Computed values

Cu4PtTi (No. 216) by hybrid DFT (HSE06) -> formation energy -0.3 eV atom⁻¹
SrScSn (P4/nmm), (100) surface, 4.8 Å film by DFT (PBEsol) -> DOS near EF (about ±0.2 eV) 1.761 states/eV per atom
InLa3Ge (No. 69), (110)-oriented surface, d_slab = 5.8 Å by DFT (r2SCAN) -> work function 2.9 eV
GaPt3Ba2 (No. 25) by r2SCAN+SOC -> DOS near EF (about ±0.4 eV) 0.498 states/eV per atom